Calculated properties

When cadmium sulphate (Cmcm, #63) (gap: HSE06, wavelength: 589, thickness: 500) is calculated with r²SCAN with independent particles and HSE06's gap, the IPA optical dielectric constant is 2.92. When MgAl2S4 (I-4) (gap: HSE06, wavelength: 589, thickness: 500) is calculated with r²SCAN with independent particles and HSE06's gap, the IPA optical dielectric constant is 4.28.